| Crystal | Symmetry | Functional | Result |
|---|---|---|---|
| scandium cobalt boride (ScCo2B4) | Immm | r2SCAN + spin-orbit coupling | orbital moments (spins along [0 1 −0.42], Co) 0.041 μB; orbital moments (spins along a, Co) 0.024 μB |
| ScFe2B2 | I4/mmm | r2SCAN + spin-orbit coupling | orbital moments (spins along a, Sc) -0.006 μB; orbital moments (spins along a, Fe) 0.035 μB |
| MnCo4Ga3 intermetallic | R-3m | r2SCAN + spin-orbit coupling | orbital moments (spins along c, Mn) 0.013 μB; orbital moments (spins along a, Mn) 0.017 μB |
| Sc3Zr3FeSb2 | P-62m | r2SCAN + spin-orbit coupling | orbital moments (spins along c, Fe) 0.058 μB; orbital moments (spins along a, Fe) 0.041 μB |
| TiFe2P2 | P-3m1 | r2SCAN + spin-orbit coupling | orbital moments (spins along [0.50 1 0.80], Ti) 0.014 μB; orbital moments (spins along [0.50 1 0.80], Fe) 0.056 μB; orbital moments (spins along [0.50 1 −0.39], Ti) -0.007 μB; orbital moments (spins along [0.50 1 −0.39], Fe) 0.050 μB |
| Y2Co14Ga3 intermetallic | R3m | r2SCAN + spin-orbit coupling | orbital moments (spins along c, Ga) -0.002 μB; orbital moments (spins along a, Ga) -0.001 μB |
| Ni3Rh2Ir2 intermetallic | C2/m | r2SCAN + spin-orbit coupling | orbital moments (spins along [0.10 0 1], Rh) 0.030 μB; orbital moments (spins along [0.10 0 1], Ir) -0.006 μB; orbital moments (spins along [1 0 −0.02], Rh) 0.021 μB; orbital moments (spins along [1 0 −0.02], Ir) 0.031 μB |
| MnAu4Sn | P4/mmm | r2SCAN + spin-orbit coupling | orbital moments (spins along c, Mn) 0.015 μB; orbital moments (spins along [110], Mn) 0.004 μB |
| titanium iron phosphide (TiFeP) | P-62m | r2SCAN + spin-orbit coupling | orbital moments (spins along c, Fe) 0.035 μB; orbital moments (spins along [120], Ti) -0.002 μB; orbital moments (spins along [120], Fe) 0.038 μB |
| Zr2CoH5 | P4/ncc | r2SCAN + spin-orbit coupling | orbital moments (spins along c, Zr) 0.006 μB |
| V2CrIr9 intermetallic | P4/mmm | r2SCAN + spin-orbit coupling | orbital moments (spins along c, V) -0.010 μB; orbital moments (spins along a, V) -0.014 μB |
| gallium chromium sulfide (Ga2CrS4) | P-1 | r2SCAN + spin-orbit coupling | orbital moments (spins along [0.57 1 −0.16], Cr) -0.024 μB; orbital moments (spins along [0.99 1 0.41], Cr) -0.009 μB |